DFT results

tetragonal CuNiPd (I4mm), Cu_Ni^{×} defect, calculated in a cell of 27 atoms by r2SCAN meta-GGA (remark: doubtful) → net spin moment of the cell 6.939 μB